First-principles data

crystal & system & method & remark & result \\
\hline
interstitial F at the (112)[1-10] symmetric tilt grain boundary in C11b MoSi2 & one solute atom per 0.82 nm² & RPBE & not checked against measurements; on the faces it's nearly two separate defects & Rice-Wang change in cleavage work per impurity atom (negative when embrittling), impurity left in place on cleavage -3.07 eV \\
interstitial F at the coincidence interface of C54 TiSi2(001) with N-terminated wurtzite AlN(000-1) & one solute atom per 0.79 nm², matched at 4:9 surface cells, rotated by 0.1°, AlN strained by 2.5% and 1.9%, with a the shortest axis and c the longest & RPBE & the same calculation in r2SCAN missed its lab check; an idealized interface, with no sites tried inside the AlN; the fracture surfaces are metastable; a lower, rearranged form on a fracture surface isn't counted; the conductor would break within itself first; includes a transfer of charge that parted faces wouldn't have & change in Griffith work of interfacial separation per solute atom (Rice-Wang, negative if embrittling), solute on the AlN fracture surface 0.79 eV \\
phosphorus at the Σ13 (431)[$\bar{1}$11] symmetric tilt boundary of face-centered cubic Cu & area per solute atom of 0.98 nm² & RPBE & only its sign in r2SCAN was checked against measurements & Rice-Wang change in work of separation per solute atom, solute at its most stable site on either fracture surface (negative if embrittling) -0.54 eV \\
hafnium at the Σ9 (114)[1$\bar{1}$0] symmetric tilt grain boundary in bcc molybdenum & area per solute atom of 0.84 nm² & r2SCAN & only its sign was checked against measurements & Rice-Wang change in work of separation per solute atom, solute at its most stable site on either fracture surface (negative if embrittling) 0.47 eV; solute-induced change in work of separation, with the solute at its most stable site on either fracture surface 0.09 J/m^2 \\
Ru substituting for Sc at the coincidence interface of Al3Sc(111) with two sheets of graphene & one solute atom per 0.87 nm², matched at 3:16 surface cells, rotated by 30°, graphene strained by 1.8% and 1.8% & rev-vdW-DF2 & the same calculation in r2SCAN missed its lab check; an idealized interface, with no sites tried inside the graphene & change in Griffith work of interfacial separation per solute atom (Rice-Wang, negative if embrittling), solute on the Al$_3$Sc fracture surface -0.03 eV \\
V segregant at the N-terminated Cu(111)/WC-type TaN(0001) coincidence interface & areal solute density 1/0.66 nm⁻², commensurate 4:3 surface cells, θ = 30°, ε(TaN) = -0.6%, -0.6% & r2SCAN & this method missed its lab check; an idealized interface, with no sites tried inside the TaN; the two sides sheared, so it depends on the coverage; the fracture surfaces are metastable & change in ideal work of separation per segregant atom, Rice-Wang thermodynamic model, segregant on the Cu fracture surface (negative if embrittling) 2.68 eV; change in work of separation per unit area (solute on the Cu fracture surface) 0.65 J/m^2 \\
Sn substituting for Al at the coincidence interface of Al-terminated θ-CuAl$_2$(001) with TiN(001) & areal solute density 1/0.72 nm⁻², commensurate 1:4 surface cells, θ = 0°, ε(TiN) = 0.3%, 0.3% & r2SCAN & this method missed its lab check; an idealized interface, with no sites tried inside the TiN & change in Griffith work of interfacial separation per solute atom (Rice-Wang, negative if embrittling), solute on the TiN fracture surface 0.41 eV; segregation-induced change in W$_{sep}$ per unit area (solute staying on the TiN fracture surface) 0.09 J/m^2 \\
silicon at the coincidence-lattice interface of copper (111) with the (0001) face of β-phase Si$_3$N$_4$ & areal solute density 1/0.50 nm⁻², commensurate 9:1 surface cells, θ = 0°, ε(Si$_3$N$_4$) = -0.3%, -0.3% & RPBE & the same calculation in r2SCAN missed its lab check; an idealized interface, with no sites tried inside the Si3N4; the fracture surfaces are metastable; the conductor would break within itself first; includes a transfer of charge that parted faces wouldn't have & change in Griffith work of interfacial separation per solute atom (Rice-Wang, negative if embrittling), solute on the Si$_3$N$_4$ fracture surface -0.03 eV \\
oxygen atom occupying an interstitial hole at the Σ3 (111)[1$\bar{1}$0] symmetric tilt CSL boundary in CsCl-structure NiAl & area per solute atom of 0.57 nm² & PBEsol & not checked against measurements; the fracture surfaces are metastable & Rice-Wang change in cleavage work per impurity atom (negative when embrittling), impurity left in place on cleavage -1.10 eV \\
Co-for-Mo substitution at the commensurate tetragonal MoSi$_2$(110)/β-Si$_3$N$_4$(0001) interface & areal solute density 1/0.53 nm⁻², commensurate 3:1 surface cells, θ = 29.9°, ε(Si$_3$N$_4$) = 3.1%, 2.8% & RPBE & the same calculation in r2SCAN missed its lab check; an idealized interface, with no sites tried inside the Si3N4; the fracture surfaces are metastable & change in Griffith work of interfacial separation per solute atom (Rice-Wang, negative if embrittling), solute on the MoSi$_2$ fracture surface 0.45 eV \\
interstitial C at the metastable form of the coincidence interface of Si-terminated NiSi2(111) with N-terminated TiN(111) & areal solute density 1/0.88 nm⁻², commensurate 7:12 surface cells, θ = 10.9°, ε(TiN) = -2.8%, -2.8% & PBEsol & the same calculation in r2SCAN missed its lab check; an idealized interface, with no sites tried inside the TiN; the clean interface may be only metastable; the fracture surfaces are metastable; the conductor would break within itself first & change in Griffith work of interfacial separation per solute atom (Rice-Wang, negative if embrittling), solute on the NiSi$_2$ fracture surface 0.44 eV \\
P on the Cu site at the metastable θ-CuAl$_2$(001) (Al-terminated)‖WC-type TaN(0001) (Ta-terminated) coincidence interface & areal solute density 1/1.08 nm⁻², commensurate 3:15 surface cells, θ = 15°, ε(TaN) = 0.1%, -3.7% & PBEsol & the same calculation in r2SCAN missed its lab check; an idealized interface, with no sites tried inside the TaN; the clean interface may be only metastable; the fracture surfaces are metastable; a lower, rearranged form isn't counted; the conductor would break within itself first & change in Griffith work of interfacial separation per solute atom (Rice-Wang, negative if embrittling), solute on the CuAl$_2$ fracture surface -0.26 eV \\
cobalt segregated at the Rh(111)∥TiN(001) coincidence interface & areal solute density 1/1.00 nm⁻², commensurate 16:11 surface cells, θ = 4.3°, ε(TiN) = 2.4%, -0.8% & RPBE & the same calculation in r2SCAN missed its lab check; an idealized interface, with no sites tried inside the TiN & change in Griffith work of interfacial separation per solute atom (Rice-Wang, negative if embrittling), solute on the TiN fracture surface 2.54 eV \\
solute Ni at the coherent Rh(111)/Ru(0001) heterointerface & one impurity atom per 0.75 nm², near-coincidence match of 1:1 surface cells, in-plane rotation 0°, misfit accommodated by straining the ruthenium -0.6% and -0.6% & r2SCAN & this method missed its lab check; an idealized interface, with no sites tried inside the Ru; the host has moments that may be an artifact; the conductor would break within itself first & change in ideal work of separation per segregant atom, Rice-Wang thermodynamic model, segregant on the Rh fracture surface (negative if embrittling) -0.21 eV; change in work of separation per unit area (solute on the Rh fracture surface) -0.04 J/m^2 \\
Ga at the Mo(110)/TiN(111) coincidence interface with N-terminated TiN & areal solute density 1/0.98 nm⁻², commensurate 14:13 surface cells, θ = 0.8°, ε(TiN) = 0.2%, -2.7% & PBEsol & the same calculation in r2SCAN missed its lab check; an idealized interface, with no sites tried inside the TiN; the fracture surfaces are metastable & change in Griffith work of interfacial separation per solute atom (Rice-Wang, negative if embrittling), solute on the TiN fracture surface -1.06 eV \\
Ga segregant at the O-terminated Cu(111)/SiO$_2$(0001) coincidence interface (SiO$_2$ as α-quartz) & areal solute density 1/0.66 nm⁻², commensurate 4:1 surface cells, θ = 0°, ε(SiO$_2$) = 2.8%, 2.8% & RPBE & the same calculation in r2SCAN missed its lab check; an idealized interface, with no sites tried inside the SiO2; the conductor would break within itself first; the bare oxygen-rich face may have a lower form & change in ideal work of separation per segregant atom, Rice-Wang thermodynamic model, segregant on the Cu fracture surface (negative if embrittling) 0.09 eV \\
Cu segregant at the N-terminated Rh(111)/WC-type TaN(0001) coincidence interface & areal solute density 1/1.00 nm⁻², commensurate 16:13 surface cells, θ = 13.9°, ε(TaN) = 1.5%, 1.5% & RPBE & the same calculation in r2SCAN missed its lab check; an idealized interface, with no sites tried inside the TaN; the fracture surfaces are metastable & change in ideal work of separation per segregant atom, Rice-Wang thermodynamic model, segregant on the Rh fracture surface (negative if embrittling) 0.13 eV \\
Zn segregant at the Ta-terminated Mo(110)/WC-type TaN(0001) coincidence interface & areal solute density 1/1.05 nm⁻², commensurate 15:14 surface cells, θ = 0.4°, ε(TaN) = 1.4%, -0.7% & PBEsol & the same calculation in r2SCAN missed its lab check; an idealized interface, with no sites tried inside the TaN & change in Griffith work of interfacial separation per solute atom (Rice-Wang, negative if embrittling), solute on the TaN fracture surface -0.70 eV \\
S at the Ru(0001)/bcc Ta(110) coincidence interface & one impurity atom per 0.76 nm², near-coincidence match of 6:5 surface cells, in-plane rotation 19.5°, misfit accommodated by straining the tantalum 0.2% and -1.8% & RPBE & the same calculation in r2SCAN missed its lab check; an idealized interface, with no sites tried inside the Ta; the conductor would break within itself first & change in ideal work of separation per segregant atom, Rice-Wang thermodynamic model, segregant on the Ru fracture surface (negative if embrittling) -2.96 eV \\
Te at the Cu(111)/Ru(0001) coincidence interface & one impurity atom per 0.72 nm², near-coincidence match of 13:12 surface cells, in-plane rotation 16.1°, misfit accommodated by straining the ruthenium -2.7% and -2.7% & r2SCAN & this method missed its lab check; an idealized interface, with no sites tried inside the Ru; the conductor would break within itself first & change in ideal work of separation per segregant atom, Rice-Wang thermodynamic model, segregant on the Ru fracture surface (negative if embrittling) -3.22 eV; change in work of separation per unit area (solute on the Ru fracture surface) -0.72 J/m^2 \\
Ta segregated at the Σ9 (221)[1$\bar{1}$0] symmetric tilt grain boundary in fcc Ir & area per solute atom of 0.89 nm² & r2SCAN & only its sign was checked against measurements & Rice-Wang change in work of separation per solute atom, solute at its most stable site on either fracture surface (negative if embrittling) -0.25 eV; solute-induced change in work of separation, with the solute at its most stable site on either fracture surface -0.05 J/m^2 \\
Co at the coincidence interface of Mo(110) with Ru(0001) & one solute atom per 1.05 nm², matched at 15:16 surface cells, rotated by 24.7°, Ru strained by 3% and 0.9% & RPBE & the same calculation in r2SCAN missed its lab check; an idealized interface, with no sites tried inside the Ru & change in ideal work of separation per segregant atom, Rice-Wang thermodynamic model, segregant on the Ru fracture surface (negative if embrittling) 0.61 eV \\